| Compound | Case | Theory | Remark | Result |
|---|---|---|---|---|
| InGaZnO4 with an amorphous structure | In atom (neighbours O at 2.08, 2.09, 2.17, 2.22, 2.25 and 2.29 Å; nearest metal Zn at 3.13 Å; 5.13 Å from the defect) at interstitial H (charge 0; as H on metal; nearest metals Zn at 1.7 Å, Zn at 1.7 Å, Ga at 3.1 Å, Ga at 3.2 Å and Zn at 3.4 Å) | r2SCAN | a learned potential made the glass; the structure isn't a minimum in HSE06; this method's Ga and In couplings were 30 to 70% too small in two measured radicals; the isotropic part lacks core polarization; this form is never the stable one in HSE06 | ¹¹⁵In isotropic hyperfine coupling constant -27.4 MHz; ¹¹⁵In hyperfine coupling tensor principal component (smallest in magnitude) -26.5 MHz; principal ¹¹⁵In hyperfine coupling constant of intermediate magnitude -27.6 MHz; ¹¹⁵In A-tensor principal value (largest by absolute value) -28.2 MHz |
| sublimation 1/2 Ga2(C8H15N2)2(Me)4(s) → GaC10H21N2(g) (C8H15N2 has SMILES CC(C)(C)N=C1CCC[N-]1) | hypothetical P21/c molecular crystal with 4 formula units in the primitive cell, packing taken from the Al analog | r²SCAN-D4//rev-vdW-DF2 | the same calculation in rev-vdW-DF2 missed its lab check on differences between like compounds | sublimation energy excluding zero-point and thermal contributions 108.5 kJ mol⁻¹; enthalpy of sublimation at 298 K, estimated as the static sublimation energy minus 2RT 103.5 kJ mol⁻¹ |
| bimolecular gas-phase abstraction step SiH3 + PtF6 → SiH3F + PtF5 | - | ωB97M-V on a saddle from the learned potential OrbMol-v2 | not checked against measurements; DFT didn't confirm this saddle; strong spin-orbit coupling is left out | TS electronic energy relative to isolated reactants (doublet surface) -493.3 kJ mol⁻¹ |
| an isolated pair of neutral Si and Pt atoms | lowest electronic state found, head-on collision, by centre-of-mass energy | scalar-relativistic CCSD(T) | not checked against measurements | r_min(E = 1000 eV) 0.574 angstrom |
| gaseous ZrF(NMe2)2⁻ | singlet, anion of: bis(dimethylamido)fluorozirconium | ωB97X-D3(BJ) | - | Hirshfeld partial charge on zirconium 0.07 e; Hirshfeld partial charge on fluorine -0.35 e; Hirshfeld group charge per coordinated dimethylamide -0.36 e |
| the reaction MoO2Cl2* → MoO2Cl* + Cl* on Mo(110) precovered with 7.1 CH3 per nm² | 1.12 nm² cell | harmonic transition-state theory on r²SCAN+rVV10//rev-vdW-DF2 | the same calculation in rev-vdW-DF2 missed its lab check on clean surfaces' barriers; the layer rearranges into a higher form than its reference, and a lower one may exist; may be too fast, as any rise to the separated fragments isn't counted | log10(k_1/s⁻¹), forward step, T = 200 °C 10.8; log10(k_1/s⁻¹), forward step, T = 300 °C 11.1; log10(k_1/s⁻¹), forward step, T = 400 °C 11.4; base-10 logarithm of the reaction probability per incident gas molecule at 300 °C, if not blocked by the layer 0.0 |
| Mo(110)/w-Al0.67Sc0.33N(0001)/Mo(110) capacitor in short circuit | 8 cation planes thick, ordered alloy with zigzag chains of the rarer cation, bcc Mo strained to fit the film, abrupt single-domain model, with 1 N added for each outermost cation at its top interface, polarized toward the top interface, planes counted from the interface that the polarization points away from | r²SCAN+rVV10 | not checked against measurements | plane-resolved DOS at E = E_F in cation plane no. 7 0.0022 per eV per cation; plane-resolved DOS at E = E_F in cation plane no. 8 0.015 per eV per cation |
| CH3CH2CH2* on TiSi2(131) (C54 phase, Si/Ti termination, cell with a < b < c) | - | rev-vdW-DF2 | - | minimum adsorbate–surface C–Si distance 1.95 angstrom; minimum adsorbate–surface C–Ti distance 2.60 angstrom; minimum adsorbate–surface H–Ti distance 2.09 angstrom; C–C bond distance in the adsorbate 1.53 angstrom |
| dissociation of Mo(NH3)(CO)2* into Mo(CO)2* and NH3* on Mo/N-terminated β-Mo2N(001) | - | harmonic transition-state theory on RPBE//rev-vdW-DF2 | the surface itself rearranges; the program warned about an electronic state | lg(k_rev/s⁻¹) at 300 °C, site-normalised, unit coverages 4.9 |
| the reaction CH2C(C)C(C)CH2O* → CH2C(C)C(C)CH2* + O* on Ru(0001) | - | rev-vdW-DF2 | not checked against measurements | energy change of the surface reaction, each species adsorbed on its own -1.21 eV |
| unsupported 8-cation-layer (011) slab cleaved from ferroelectric o-HfO2 (Pca21) | polar axis c, in-plane lattice relaxed, with areas as cut, with 1 × (OH⁻ added on the positive face and H⁺ added on the negative face) per 37 Å² cell | HSE06 on r²SCAN+rVV10 geometries | not checked against measurements; sensitive to the arrangement of H | E_vac at the face with positive polarisation charge referenced to E_vac at the face with negative polarisation charge 1.18 eV |
| gas-phase dissociative electron attachment e⁻ + ZrCl3(NEt2) → ZrCl2(NEt2) + Cl⁻ | - | r²SCAN-D4//ωB97X-D3(BJ) | not checked against measurements | thermodynamic threshold energy at 0 K 1.47 eV |